Calculated properties

r2SCAN predicts that tetragonal Sr2SF2 (I4/mmm) has a maximum phonon frequency at Γ (simulation cell) of 335.3 cm^-1.
PBEsol gives rhombohedral cadmium telluride (CdTe) (R3m) a maximum phonon frequency at Γ (simulation cell) of 151.7 cm^-1.
SevenNet-0+D3(BJ) (machine-learned potential) predicts that monoclinic ordered Mg1.5Zn0.5SiO4 (Cm) has a maximum phonon frequency at Γ (simulation cell) of 873.9 cm^-1.
PET-MAD-S 1.6+D3(BJ) (machine-learned potential) gives monoclinic strontium lanthanum yttrium fluoride (SrLaYF8) (C2) a maximum phonon frequency at Γ (simulation cell) of 441.5 cm^-1.